DFT results

Q: What does PBE0-D3(BJ) give for the gas-phase reaction Mo(PhEt)2 → Mo(PhEt) + PhEt (PhEt: ethylbenzene) (remark: not checked against measurements)?
A: The reaction enthalpy at 298 K is 351.2 kJ/mol and the ΔrS at 298 K, 1 bar is 213 J/(mol K).

Task: estimate the CCSD(T)//ωB97X-D3(BJ) result for WF₆ + CH₃ → WF₅ + CH₃F (abstraction, gas phase) (remark: the same calculation in ωB97M-V missed its lab check on transition metals' reaction enthalpies; strong spin-orbit coupling is left out).
Answer: enthalpy of reaction at 298 K 40.3 kJ/mol